r2SCAN run on InGa3As4 (Pmm2), Cu_i⁰ center, 32-atom simulation cell, with respect to the elemental phases (remark: doubtful: the cell, or its vacuum, may be too small for this result) finished: formation energy = 2.18 eV
HSE06+D3(BJ) run on Sn4GeSSe9 (Cm) finished: electron effective mass m* = 0.41 m₀
HISS run on Ni2AlO4 (I4_1/amd), B_i⁰ center, simulation box of 28 atoms finished: M_tot per cell = 15 μB, maximum local spin moment = 1.731 μB
PBEsol run on NiAgIn2 (Imm2), (0 1 0) face, thickness t = 10.8 Å (remark: doubtful: the cell's symmetry or starting geometry may have kept it from a lower structure) finished: E_vac − EF = 4.34 eV
PBEsol run on Sr2TiCrO6 (Fm-3m), V_O⁰ center, 40-atom simulation cell, with respect to the elemental phases finished: formation energy = 3.68 eV
HSE06 run on HfZrMoRh (P4mm), Ag_Rh center, on 1 of 8 sublattice sites finished: substitutional energy = 1.96 eV
PET-OMat-S (machine-learned potential) run on Mg2YAg (F-43m), V_Ag⁰ center, 32-atom simulation cell, with respect to the elemental phases finished: formation energy = 1.55 eV
MACE-MPA-0 (machine-learned potential) run on Ti2Rh6B (Fm-3m), neutral O interstitial, 36-atom cell, from the pure elements finished: formation energy = -0.19 eV
HISS+SOC run on SrPtAs, (11-20) film, about 11 Å thick (on the ordered crystal's own axes) finished: E_vac − EF = 3.96 eV
PBEsol run on arsenic tritelluride (As2Te3), 2D form finished: E_vac − E_VBM = 4.84 eV
r2SCAN run on Co2FeAl (Fm-3m), vanadium at the Al position, dopant: V, 12.5% (remark: doubtful) finished: mean density of states in a window of roughly ±0.4 eV centred on EF = 0.247 states/eV per atom, DOS spin polarization near EF = 53.66 %, M_tot per cell = 42 μB, maximum local spin moment = 2.973 μB
PBEsol run on 4H hexagonal elemental silver, Ca_Ag center (site 2 of 2), on 1 of 36 sublattice sites (remark: doubtful) finished: substitutional energy = -0.68 eV
MACE-MPA-0 (machine-learned potential) run on Bi2Te3 (Pnma) (remark: doubtful: it includes the strain energy of another functional's geometry) finished: enthalpy of formation = -0.21 eV/atom [measured: Bi2Te3 (R-3m): formation enthalpy = -77.4 kJ/mol (298 K)]
PBEsol run on Na2MnSiSe4 (P-4), Si_Mn⁰ center (site 2 of 2), simulation box of 32 atoms finished: M_tot per cell = 5 μB, maximum local spin moment = 4.164 μB
r2SCAN run on Hf5Si3 (P6_3/mcm), Ga_Si center, on 1 of 12 sublattice sites finished: mean density of states in a window of roughly ±0.4 eV centred on EF = 0.442 states/eV per atom
BLYP run on perovskite rubidium calcium hydride, Y_Ca center, on 1 of 8 sublattice sites finished: substitutional energy = 0.94 eV